With r2SCAN, we obtain for hexagonal Au1 C2 Nb4 Zn1 (P-6m2, No. 187) (on the lattice of Nb4AuAlC2) an average nearest-neighbor distance ⟨dNN⟩ of 2.356 Å and an average of the 12 shortest interatomic distances from the Zn site of 3.008 Å.

With r2SCAN, we obtain for V3Cr (Fm-3m) (on the lattice of V3Mo) (remark: doubtful) an average nearest-neighbor distance ⟨dNN⟩ of 2.620 Å and an average of the 8 shortest interatomic distances from the Cr site of 2.620 Å.

Calculations on rhombohedral As1 Au1 Si1 (R3m, No. 160) with HSE06 yield a theoretical direct gap Eg,dir of 1.979 eV.

With HSE03, we obtain for tetragonal Au4 Ba1 Pt2 (I4/mmm, No. 139) a lowest q = 0 optical phonon frequency ν_opt (minus sign if imaginary) of 44.00 cm^-1.

With HSE06, we obtain for tetragonal Be1 Ge2 N4 Zn1 (I-4, No. 82) a mean atomic volume of 10.2 A^3/atom.

Calculations on Nb3Hg (Pm-3n) with r2SCAN yield a lowest q = 0 optical phonon frequency ν_opt (minus sign if imaginary) of 64.32 cm^-1.

Calculations on Ga5PAs2Sb2 (R3m) with r2SCAN yield a lowest q = 0 optical phonon frequency ν_opt (minus sign if imaginary) of 38.08 cm^-1, a lattice thermal conductivity at 300 K, averaged over x, y and z of 19.71 W/m·K, a basal-plane (⊥ c) lattice thermal conductivity at T = 300 K of 22.64 W/m·K and a directionally averaged lattice thermal conductivity at 300 K without isotope scattering of 20.16 W/m·K.

With vdW-DF3-opt1, we obtain for cubic Au1 Ge1 Zn1 (F-43m, No. 216) a mean atomic volume of 18.7 A^3/atom.